MACE-MPA-0 (machine-learned potential) predicts that Sc2GaAlO6 in R3 (+1.5% biaxial strain in the (0001) plane) has a strain energy per atom of 5.612 meV atom⁻¹ and a mean biaxial stress (tension positive) of 5.596 GPa.